{"formula": "ordered HgTe0.5S0.5", "sg": "P-4m2", "xc": "r2SCAN", "Debye temperature Θ_D from the average sound velocity [K]": 112.8}
{"formula": "NbTaCN", "sg": "P3m1", "case": "point defect V_Ta[0], supercell size: 36 atoms", "xc": "PBEsol", "mean outward relaxation of the nearest neighbours around the defect [angstrom]": 0.132, "largest displacement of a host atom [angstrom]": 0.249}
{"formula": "niobium phosphide (NbP)", "sg": "I41md", "case": "point defect W_Nb, 1 in every 18 substituted", "xc": "r2SCAN", "lattice parameter a [angstrom]": 3.327, "c-axis length [angstrom]": 11.45, "mean distance between the dopant and its 6 nearest neighbours [angstrom]": 2.506, "per-atom volume change ΔV/V_0 [%]": -0.565}
{"formula": "GaPtCa", "sg": "Pnma", "xc": "r2SCAN", "density of electronic states g(E) within roughly 0.4 eV on either side of the Fermi level [states/eV per atom]": 0.512}
{"formula": "Ga2Al3AsSb4", "sg": "Cm", "xc": "PBEsol", "conduction-band effective mass [m0]": 0.05}
{"formula": "(001)-oriented NiRuGeSi surface", "sg": "P21", "case": "13.9 Å thick film", "xc": "PBEsol", "mean nearest-neighbour (NN) spacing [angstrom]": 2.363, "z_max − z_min of the slab's atomic positions [angstrom]": 13.04, "separation of the closest pair of atoms [angstrom]": 2.286}
{"formula": "HfSTe", "case": "2D sheet, +2% in-plane biaxial strain", "xc": "LDA", "remark": "doubtful", "E_vac − E_VBM [eV]": 5.0}
{"formula": "(0001)-oriented Cd3Th surface", "sg": "P63/mmc", "case": "4.9 Å thick film", "xc": "r²SCAN+SOC", "workfunction [eV]": 3.9}
{"formula": "Al2SiO5", "sg": "Cmcm", "case": "point defect Al_Si[0], supercell size: 48 atoms", "xc": "PBEsol", "remark": "doubtful: the moment doesn't fit the electron count, so bands are partly filled on this k-mesh", "total spin moment per cell [Bohr magnetons]": 0.791, "largest local magnetic moment (spin contribution) [Bohr magnetons]": 0.155}
{"formula": "litharge (lead(II) oxide)", "case": "2D sheet, 3 layers thick", "xc": "PBEsol", "E_vac − E_VBM [eV]": 4.1}
{"formula": "thallium(I) oxide (Tl2O)", "sg": "R-3m", "case": "2D sheet, 2 layers thick", "xc": "PBE+D3(BJ)", "mean nearest-neighbour (NN) spacing [angstrom]": 2.555, "thickness between the outermost atoms [angstrom]": 9.454, "average interlayer spacing [angstrom]": 6.395}
{"formula": "ZnSiBi2", "sg": "I-42d", "xc": "SevenNet-0 (machine-learned potential)", "E_form [eV/atom]": 0.3}